* double perovskite barium manganese tungstate [Fm-3m]: r2SCAN+U magnetic moment 0.00 μ_B/atom
* cubic potassium hexabromorhenate [Fm-3m]: GGA-PBE magnetic moment 0.00 μ_B/atom